We ran r2SCAN+D4 on the (021) surface of C2F6 (C2/m) and found that its surface energy per unit area is 0.07 J m-2.

We ran the RPA on formation and cohesion (on r2SCAN's orbitals) on Ag2SnF7 (#15) and found that its RPA cohesive energy is 3.22 eV per atom.

We ran r2SCAN on a (11-20)-oriented Ag6MgF12 surface (#148) and found that its E_vac − E_F is 6.69 eV.

We ran r2SCAN+rVV10 on the (100) surface of Cd2Pb2Sb3P (C2) and found that its surface energy per unit area is 0.38 J m-2.

We ran r2SCAN on a (221)-oriented Mn3Co surface (#63) and found that its surface energy per unit area is 1.98 J m-2.

We ran HSE06 on RaSbO2Cl (#63) and found that its calculated minimum direct band gap is 3.81 eV.

When NaV3O7 (#62) is calculated with r2SCAN, the ΔE_f is -2.57 eV per atom.

We ran r2SCAN on Mn3Pd5 (Cmmm) and found that its ΔE_f is -0.48 eV per atom.

When a (101)-oriented CaRuO4 surface (#60) is calculated with r2SCAN, the surface energy per unit area is 0.53 J m-2.

We ran r2SCAN on the (10-10) surface of Ti3Si (P63/mmc) and found that its surface energy per unit area is 2.04 J m-2.

We ran r2SCAN on BaSrYSbO6 (F-43m) and found that its shear modulus of elasticity is 69 GPa and its tensile modulus is 179 GPa.

When T2-MgAl2C2 is calculated with r2SCAN, the ρ is 2.98 g/cm³, the energy relative to competing phases is -35 meV atom⁻¹ and the atomization energy per atom is 5.01 eV per atom.

When alpha-Na3AlH6 is calculated with r2SCAN, the shear modulus of elasticity is 22 GPa and the tensile modulus is 54 GPa.

When Al3BC (#194) is calculated with r2SCAN, the ΔE_f is -0.19 eV per atom.

When Tm2Ni2Cd3 (Cmmm) is calculated with r2SCAN, the K_0 is 74 GPa.

We ran vdW-DF-cx on Tl2Ag2GeTe4 (#42) and found that its ρ is 7.76 g/cm³ and its energy relative to competing phases is 17 meV atom⁻¹.